SrAg2PbCl6 (space group R-3), +0.75% uniaxial deformation along [1-100] by r²SCAN+rVV10 => calculated direct band gap 3.870 eV